K3Er2YSe6 [C2/m] by r2SCAN+rVV10 shifted to the HSE06 gap → n∞ 2.27, electronic dielectric constant 5.14, refractive index at a wavelength of 589 nm 2.40, Δn(λ → ∞) 0.117, birefringence value (Δn) at λ = 589 nm 0.159, Abbe no. 12
K2Se2 [P-62m] by r2SCAN+rVV10 shifted to the HSE06 gap → n∞ 1.91, electronic dielectric constant 3.65, refractive index at a wavelength of 589 nm 2.00, Δn(λ → ∞) 0.408, birefringence value (Δn) at λ = 589 nm 0.482, direct-transition absorption onset at α = 1 × 10⁴ cm⁻¹ 4.04 eV
Nb2SiTe4 [P-1] by r2SCAN+rVV10 shifted to the HSE06 gap → n∞ 4.09, electronic dielectric constant 16.7, refractive index at a wavelength of 589 nm 4.34, Δn(λ → ∞) 1.081, birefringence value (Δn) at λ = 589 nm 0.879, direct-transition absorption onset at α = 1 × 10⁴ cm⁻¹ 0.65 eV
Li2GeV2SiO10 [Pm] by r2SCAN shifted to the HSE06 gap → n∞ 1.94, electronic dielectric constant 3.75, refractive index at a wavelength of 589 nm 1.99, Δn(λ → ∞) 0.090, birefringence value (Δn) at λ = 589 nm 0.115, Abbe no. 22
Ho2CF2 [P-3m1] by r2SCAN shifted to the HSE06 gap → n∞ 2.47, electronic dielectric constant 6.09, refractive index at a wavelength of 589 nm 3.09, Δn(λ → ∞) 0.247, birefringence value (Δn) at λ = 589 nm 0.850, direct-transition absorption onset at α = 1 × 10⁴ cm⁻¹ 2.13 eV
Ba2InCrTe5 [Cmc2_1] by r2SCAN+rVV10 shifted to the HSE06 gap → n∞ 3.05, electronic dielectric constant 9.33, refractive index at a wavelength of 589 nm 3.05, Δn(λ → ∞) 0.278, birefringence value (Δn) at λ = 589 nm 0.156, direct-transition absorption onset at α = 1 × 10⁴ cm⁻¹ 1.07 eV
Ba2VO4 [Pnma] by r2SCAN+U shifted to the HSE06 gap → n∞ 1.94, electronic dielectric constant 3.75, refractive index at a wavelength of 589 nm 1.99, Δn(λ → ∞) 0.046, birefringence value (Δn) at λ = 589 nm 0.037, direct-transition absorption onset at α = 1 × 10⁴ cm⁻¹ 2.58 eV
PCl3 [Pnma] by r2SCAN+rVV10 shifted to the HSE06 gap → n∞ 1.82, electronic dielectric constant 3.31, refractive index at a wavelength of 589 nm 1.86, Δn(λ → ∞) 0.141, birefringence value (Δn) at λ = 589 nm 0.154, Abbe no. 29
AgAlGeTe4 [I-4] by r2SCAN+rVV10 shifted to the HSE06 gap → n∞ 3.12, electronic dielectric constant 9.74, refractive index at a wavelength of 589 nm 4.25, Δn(λ → ∞) 0.025, birefringence value (Δn) at λ = 589 nm 0.039, direct-transition absorption onset at α = 1 × 10⁴ cm⁻¹ 1.79 eV
C10H10F3NO7 [P-1] by r2SCAN+rVV10 shifted to the HSE06 gap → n∞ 1.58, electronic dielectric constant 2.51, refractive index at a wavelength of 589 nm 1.60, Δn(λ → ∞) 0.098, birefringence value (Δn) at λ = 589 nm 0.103, Abbe no. 60
BaMoOF4 [Pbcm] by r2SCAN+U shifted to the HSE06 gap → n∞ 1.92, electronic dielectric constant 3.69, refractive index at a wavelength of 589 nm 1.86, Δn(λ → ∞) 0.523, birefringence value (Δn) at λ = 589 nm 0.643, direct-transition absorption onset at α = 1 × 10⁴ cm⁻¹ 1.80 eV
C21H18Si [P-1] by r2SCAN+rVV10 shifted to the HSE06 gap → n∞ 1.79, electronic dielectric constant 3.22, refractive index at a wavelength of 589 nm 1.84, Δn(λ → ∞) 0.205, birefringence value (Δn) at λ = 589 nm 0.226, Abbe no. 24